Al<sub>2</sub>AsP in #115 was studied in GW (G0W0@PBE), where its theoretical E<sub>g</sub> equals 2.12 eV.
Within r2SCAN+D3(BJ), a two-dimensional crystal of Bi<sub>2</sub>SeTe<sub>2</sub> (2L, θ = 180°, Te atop Se) is found to have a theoretical E<sub>g</sub> of 0.80 eV.
Ga<sub>3</sub>AlP<sub>2</sub>SbAs in #8 (SL with (m, n) = (1, 1)) was studied in r2SCAN meta-GGA, where its theoretical E<sub>g</sub> equals 0.77 eV.
Within DFT (PBEsol), Pb2CGe in R3m is found to have a theoretical E<sub>g</sub> of 0.00 eV.
A sheet of WTe2 (two layers, parallel, Te over Te) was studied in DFT (PBEsol), where its theoretical E<sub>g</sub> equals 1.08 eV.
A two-dimensional crystal of BP (2L, θ = 0°, B-over-hollow registry) was studied in DFT-LDA, where its theoretical E<sub>g</sub> equals 0.73 eV.
Within PBE+D3(BJ), Zn<sub>2</sub>STe in #156 is found to have a theoretical E<sub>g</sub> of 0.29 eV. As measured, ZnS0.5Te0.5 (alloy) has a band gap of 2.36 eV.
AlGaN2 in P-6m2 (1 + 1 superlattice) was studied in HSE06@PBE, where its theoretical E<sub>g</sub> equals 2.82 eV.
Within DFT (PBEsol), Hf<sub>4</sub>Pt<sub>2</sub>AlGa in #47 (SL with (m, n) = (1, 1)) is found to have a theoretical E<sub>g</sub> of 0.00 eV.
CuPt-type InGaP<sub>2</sub> was studied in HSE06@PBE, where its theoretical E<sub>g</sub> equals 1.21 eV. In the lab, it shows a band gap of 1.85 eV (CuPt-ordered, 298 K, ordered alloy, smallest gap observed).
Within HSE06@PBE, a two-dimensional crystal of InGaSeTe (2L, θ = 0°, Se-over-hollow registry) is found to have a theoretical E<sub>g</sub> of 0.77 eV.
W<sub>6</sub>ReMo in #115 (SL with (m, n) = (1, 1)) was studied in optB86b-vdW, where its theoretical E<sub>g</sub> equals 0.00 eV.